Simulation summary

Ba2Pd2In [C2/c, monoclinic], (110) slab | r²SCAN | work function Φ: 1.96 eV
BaCo2Si2 [I4/mmm, tetragonal], (001) slab, spin polarization neglected | GGA-PBE | work function Φ: 1.58 eV
B2 TiRu [Pm-3m, cubic], (211) slab | r2SCAN+rVV10 | work function Φ: 3.75 eV
K3Ir4As4 [I-43m, cubic], (110) slab | r2SCAN+rVV10 | work function Φ: 2.54 eV